{"compound": "Rh₄As₄TeSe₃", "space_group": "R3, no. 146", "method": "AM05", "remark": "doubtful: it includes the strain energy of another functional's geometry", "energy of mixing from RhAsTe and RhAsSe in the P213 structure [meV/atom]": 20.39}